First-principles data

Q: What does r2SCAN give for orthorhombic Mn<sub>2</sub>ZnGa intermetallic in Pmmn?
A: The resistivity times mean free path along worst axis is 26.6 ×10⁻¹⁶ Ω m².

Q: What does r2SCAN+rVV10 give for orthorhombic La<sub>4</sub>GeP<sub>2</sub> in Cmcm?
A: The resistivity times mean free path along worst axis is 501 ×10⁻¹⁶ Ω m².

Q: What does r2SCAN give for orthorhombic V<sub>6</sub>Ru<sub>5</sub>Pt intermetallic in Immm?
A: The resistivity times mean free path along worst axis is 9.96 ×10⁻¹⁶ Ω m² and the spin polarisation of current is 18 %.

Q: What does r2SCAN give for orthorhombic ZrTi<sub>2</sub>Cu intermetallic in Immm?
A: The resistivity times mean free path along worst axis is 15.4 ×10⁻¹⁶ Ω m² and the spin polarisation of current is 1 %.